Simulation summary

With PBEsol on rescaled r2SCAN geometries, we obtain for Ar trapped at a vacancy of Si in Ti5Si3 (space group P63/mcm) (Ar next to 8 Ti) (remark: not checked against measurements) a vacancy trapping energy of interstitial argon neglecting zero-point energy (positive when trapping is favorable) of 0.82 eV and a trapping energy of interstitial argon at the vacancy (positive if trapping is favourable, including r2SCAN zero-point energy) of 0.83 eV.